Simulation summary

[SCAN] PbCdSn₂S₄ (I4/mmm) (remark: doubtful: it includes the strain energy of another functional's geometry): formation energy = -0.50 eV per atom
[r2SCAN+D3(BJ)] VSSe (Cm), ferromagnetic (010) planes stacked antiferromagnetically: density = 4.856 g/cm³, mean distance to the nearest neighbour = 2.383 Å
[PET-OMat-S (machine-learned potential)] Sc₄MnPd₂Zn (R3̄m): bulk modulus = 88 GPa
[GW (G₀W₀@r2SCAN)] Sr₃MoO₆ (C2/m), P = 5 GPa: computed smallest direct gap = 4.223 eV, median energy of the optical transitions = 9.536 eV